| formula | space group | system | functional | remark | result | experimental value |
|---|---|---|---|---|---|---|
| MgZrAg | P4/nmm | - | r²SCAN | - | atomic volume 20 Å^3/atom | - |
| BAlAs2 | Pmm2 | -3% biaxial strain in the (001) plane | HSE | - | calculated bandgap 0.7 eV | - |
| chalcopyrite MgSnAs2 | - | - | GGA-PBEsol | - | isotropic shear modulus μ (Hill approximation) 21.47 GPa; Hill-averaged Young's modulus 56.53 GPa; stiffness matrix element C11 69.70 GPa; stiffness matrix element C12 41.63 GPa; stiffness matrix element C13 42.63 GPa | - |
| SnCl3Br | Pmn21 | at 1.5 GPa | HSE06+D3 | - | maximum distance from Cl to its first-shell neighbors 2.289 Å; volume strain εV -17.78 % | - |
| CaCdAsH | P63mc | +1% uniaxial strain along [11-20] | r²SCAN | without LO-TO splitting | maximum zone-center phonon frequency (no LO-TO splitting) 1358 cm-1 | - |
| Hf3Si3N8 | R-3m | - | r²SCAN | - | calculated bandgap 1.8 eV | - |
| Ag2CoAl3 | P4/mmm | on the lattice of Ir2CoAl3 | PET-OMat-S (machine-learned potential) | without LO-TO splitting | maximum zone-center phonon frequency (no LO-TO splitting) 449 cm-1 | - |
| KCdF2Br | P4/mmm | - | r²SCAN | - | harmonic average of the effective mass of holes over crystal directions 0.685 m0 | - |
| Sc2CuSi2 | P4/mbm | - | r²SCAN | - | bulk resistivity at room temperature 34 micro-ohm cm | - |
| cubic AlP | - | +1.2% uniaxial strain along [111] | r2SCAN+D3(BJ)-ATM | - | static dielectric constant 9 | unstrained AlP (F-43m): static permittivity 10.2 (approximate value) |
| Li2ZrCl6 | R-3 | - | HSE12s | - | calculated bandgap 5.1 eV | - |
| Ga2BP3 | P3m1 | - | GGA-PBEsol | - | electron effective mass 0.38 m0 | - |